Computed values

wurtzite GaN [P63mc], As on N's site next to Li on Ga's site, charge -1, spin 1/2, about C3v symmetry, nucleus: N with 4 Ga at 1.94 to 1.96 Å, 3.46 Å from the atom with the most spin, mean of 3 alike by hybrid DFT (HSE06) -> isotropic hyperfine parameter A_iso of ¹⁴N 6.01 MHz, ¹⁴N anisotropic hyperfine constant b (A∥ = a + 2b) 1.77 MHz, ¹⁴N quadrupole coupling constant e²qQ/h 0.29 MHz, nuclear quadrupole coupling asymmetry η 0.04, site spin magnetisation (Voronoi-cell integration) 0.033 electrons, local s-channel spin population (PAW-sphere projection) 0.002 electrons
aluminum nitride AlN, yttrium-nitrogen pair (Y_Al–N_i), charge +1, spin 1, about C1 symmetry, nucleus: N with 1 N at 1.25 Å, 2 Al at 1.81 to 2.30 Å and 1 Y at 2.31 Å, part of the defect and with the most spin by hybrid DFT (HSE06) -> isotropic hyperfine parameter A_iso of ¹⁴N 15.4 MHz, ¹⁴N anisotropic hyperfine constant b (A∥ = a + 2b) -13.1 MHz, ¹⁴N quadrupole coupling constant e²qQ/h -0.65 MHz, nuclear quadrupole coupling asymmetry η 0.26, site spin magnetisation (Voronoi-cell integration) 0.940 electrons, local s-channel spin population (PAW-sphere projection) 0.022 electrons
zinc blende BN, carbon-carbon pair (C_N–C_N), charge -1, spin 1/2, about C2v symmetry, nucleus: N with 4 B at 1.56 to 1.59 Å, 2.58 Å from the atom with the most spin, mean of 2 alike by hybrid DFT (HSE06) -> isotropic hyperfine parameter A_iso of ¹⁴N 7.14 MHz, ¹⁴N anisotropic hyperfine constant b (A∥ = a + 2b) 2.15 MHz, ¹⁴N quadrupole coupling constant e²qQ/h 0.19 MHz, nuclear quadrupole coupling asymmetry η 0.27, site spin magnetisation (Voronoi-cell integration) 0.034 electrons, local s-channel spin population (PAW-sphere projection) 0.003 electrons
Si2N2O [Cmc21], Cr on Si's site, charge 0, spin 1, about C1 symmetry, nucleus: N with 2 Si at 1.71 Å and 1 Cr at 1.83 Å, 1.83 Å from the atom with the most spin by DD-PBE0 on HSE06 geometries -> isotropic hyperfine parameter A_iso of ¹⁴N -5.14 MHz, ¹⁴N anisotropic hyperfine constant b (A∥ = a + 2b) -0.98 MHz, ¹⁴N quadrupole coupling constant e²qQ/h -1.59 MHz, site spin magnetisation (Voronoi-cell integration) 0.011 electrons
β-Si3N4, magnesium-titanium pair (Mg_Si–Ti_Si), charge -1, spin 1/2, about C1 symmetry, nucleus: N with 3 Si at 1.73 to 1.77 Å, 2.85 Å from the atom with the most spin by r²SCAN on HSE06 geometries (remark: in a test radical the isotropic part was over 25% off the all-electron value) -> isotropic hyperfine parameter A_iso of ¹⁴N 7.55 MHz, ¹⁴N anisotropic hyperfine constant b (A∥ = a + 2b) 5.23 MHz